First-principles data

1. surface-hydroxylated m-HfO2(-111) (2.3 OH_t and 2.3 OH_br per nm²), surface Hf atom (bonded to 6 O, and to Si of the adsorbate; 1.5 Å below the adsorbate-free surface's top heavy atom) beside intact adsorbed SiH2, coverage 0.76 × 10¹⁴ cm⁻²: HSE06 ΔSCF on r²SCAN+rVV10 geometries (remark: its lab check passed, but had no case like this; less sure for a transition metal in a compound) core-level Hf 4f7/2 binding-energy shift (relative to the substrate's own line) -0.41 eV